Simulation summary

| Formula | System | Theory | Remark | Result |
|---|---|---|---|---|
| Si replacing Al at the Σ11(113)[1-10] symmetric tilt GB of L1_2-Al₃Sc | areal solute density 1/1.11 nm⁻² | RPBE | not checked against measurements | Rice-Wang change in the work of separation per solute atom (negative if embrittling) (solute at its most stable site on either fracture surface) -0.48 eV |
| hydrogen at the Σ3 (111)[1-10] symmetric tilt grain boundary in fcc rhodium | areal solute density 1/0.75 nm⁻² | GGA-PBEsol | only its sign in r2SCAN was checked against measurements | Rice-Wang change in the work of separation per solute atom (negative if embrittling) (solute at its most stable site on either fracture surface) -0.82 eV |
| Al_Co substitutional defect at the Σ5 (310)[001] symmetric tilt GB in CoSi₂ (fluorite) | areal solute density 1/0.89 nm⁻² | r²SCAN | not checked against measurements; the host has moments that may be an artifact; the fracture surfaces are metastable | Rice-Wang change in the work of separation per solute atom (negative if embrittling) (solute at its most stable site on either fracture surface) -0.55 eV; change in the work of separation per area (solute at its most stable site on either fracture surface) -0.10 J/m²; free-surface segregation energy from a substitutional site in bulk CoSi2 (negative if bound) (solute at its most stable site on either fracture surface) -2.79 eV |
| Ti at the (20-21)[1-210] symmetric tilt grain boundary in hcp Ru | one solute atom per 0.72 nm² | GGA-PBEsol | only its sign in r2SCAN was checked against measurements | Rice-Wang change in the work of separation per solute atom (negative if embrittling) (solute at its most stable site on either fracture surface) -0.14 eV |
| Ta located at the Σ5 (001) twist grain boundary of bcc Mo | areal solute density 1/0.99 nm⁻² | r²SCAN | only its sign was checked against measurements | Rice-Wang change in the work of separation per solute atom (negative if embrittling) (solute at its most stable site on either fracture surface) 0.18 eV; change in the work of separation per area (solute at its most stable site on either fracture surface) 0.03 J/m² |
| H at the Σ13 (510)[001] STGB in fcc Cu | areal solute density 1/0.98 nm⁻² | GGA-PBEsol | only its sign in r2SCAN was checked against measurements | Rice-Wang change in the work of separation per solute atom (negative if embrittling) (solute left where the cleavage finds it) -0.33 eV |
| Nb segregant at the Ti-terminated Mo(110)/TiN(111) coincidence interface | one impurity atom per 0.98 nm², near-coincidence match of 14:13 surface cells, in-plane rotation 0.8°, misfit accommodated by straining TiN 0.2% and -2.7% | r²SCAN | this method missed its lab check; an idealized interface, with no sites tried inside the TiN | Rice-Wang change in the work of separation per solute atom (negative if embrittling) (solute on the Mo fracture surface) -0.29 eV; change in the work of separation per area (solute on the Mo fracture surface) -0.05 J/m² |
| Cu substituting for Ni at the Σ3 (111)[1-10] symmetric tilt grain boundary in CsCl-type NiAl | one solute atom per 0.57 nm² | RPBE | not checked against measurements | Rice-Wang change in the work of separation per solute atom (negative if embrittling) (solute at its most stable site on either fracture surface) -0.45 eV |
| O in an interstitial site at the Si-terminated CoSi₂(111)–Ti(0001) coincidence boundary | area per solute 0.86 nm², surface cell ratio 7:12, relative rotation 10.9°, residual Ti strain -2.2% / -2.2% | r²SCAN | this method missed its lab check; an idealized interface, with no sites tried inside the Ti; the partner has distorted; the fracture surfaces are metastable; the host has moments that may be an artifact; the interface was relaxed in a higher electronic state; the conductor would break within itself first | Rice-Wang change in the work of separation per solute atom (negative if embrittling) (solute on the Ti fracture surface) -0.10 eV; change in the work of separation per area (solute on the Ti fracture surface) -0.02 J/m² |
| W at the CSL interface of Ru(0001) with two graphene layers | one solute in every 0.82 nm², 13:16 surface cells coincident, 13.9° twist, graphene lattice strained by -1% and -1% | RPBE+D4 | the same calculation in r2SCAN missed its lab check; an idealized interface, with no sites tried inside the graphene | Rice-Wang change in the work of separation per solute atom (negative if embrittling) (solute on the graphene fracture surface) 8.60 eV |
| molybdenum substituted for silicon at the (110) twin boundary in MnP-structured NiSi | areal solute density 1/0.68 nm⁻² | RPBE | not checked against measurements; the fracture surfaces are metastable | Rice-Wang change in the work of separation per solute atom (negative if embrittling) (solute left where the cleavage finds it) 0.32 eV |
| interstitial C at the Σ9 (221)[1-10] symmetric tilt grain boundary in CsCl-type RuAl | areal solute density 1/0.80 nm⁻² | r²SCAN | not checked against measurements | Rice-Wang change in the work of separation per solute atom (negative if embrittling) (solute left where the cleavage finds it) -0.31 eV; change in the work of separation per area (solute left where the cleavage finds it) -0.06 J/m²; free-surface segregation energy from an interstitial site in bulk RuAl (negative if bound) (solute left where the cleavage finds it) -1.28 eV |
| Si segregant at the Ti-terminated Ru(0001)/TiN(111) coincidence interface | one impurity atom per 1.01 nm², near-coincidence match of 16:13 surface cells, in-plane rotation 13.9°, misfit accommodated by straining TiN 0.3% and 0.3% | r²SCAN | this method missed its lab check; an idealized interface, with no sites tried inside the TiN; the conductor would break within itself first | Rice-Wang change in the work of separation per solute atom (negative if embrittling) (solute on the Ru fracture surface) -0.55 eV; change in the work of separation per area (solute on the Ru fracture surface) -0.09 J/m² |
| Al-for-W substitution at the (103)[010] symmetric tilt grain boundary in WSi₂ with the C11b structure | areal solute density 1/1.00 nm⁻² | RPBE | not checked against measurements | Rice-Wang change in the work of separation per solute atom (negative if embrittling) (solute at its most stable site on either fracture surface) -2.26 eV |
| aluminum at the coincidence interface of copper (111) with silicon-terminated 3C-SiC(111) | one impurity atom per 0.72 nm², near-coincidence match of 13:9 surface cells, in-plane rotation 13.9°, misfit accommodated by straining SiC -1.4% and -1.4% | RPBE | the same calculation in r2SCAN missed its lab check; an idealized interface, with no sites tried inside the SiC; the conductor would break within itself first; includes a transfer of charge that parted faces wouldn't have | Rice-Wang change in the work of separation per solute atom (negative if embrittling) (solute on the SiC fracture surface) -0.62 eV |
| Ir(H) Σ11 (113)/[1-10] symmetric tilt grain boundary, fcc Ir host with H at the boundary | areal solute density 1/0.86 nm⁻² | RPBE | only its sign in r2SCAN was checked against measurements | Rice-Wang change in the work of separation per solute atom (negative if embrittling) (solute left where the cleavage finds it) -1.22 eV |
| N at the CSL interface of Cu(111) with two graphene layers | one solute in every 0.66 nm², 12:13 surface cells coincident, 16.1° twist, graphene lattice strained by -1.5% and -1.5% | RPBE+D4 | the same calculation in r2SCAN missed its lab check; an idealized interface, with no sites tried inside the graphene | Rice-Wang change in the work of separation per solute atom (negative if embrittling) (solute on the graphene fracture surface) 2.95 eV |
| S at the coincidence interface of Cu(111) with N-terminated WC-type TaN(0001) | one solute atom per 0.66 nm², matched at 4:3 surface cells, rotated by 30°, TaN strained by -0.6% and -0.6% | RPBE | the same calculation in r2SCAN missed its lab check; an idealized interface, with no sites tried inside the TaN; the fracture surfaces are metastable | Rice-Wang change in the work of separation per solute atom (negative if embrittling) (solute on the Cu fracture surface) -1.97 eV |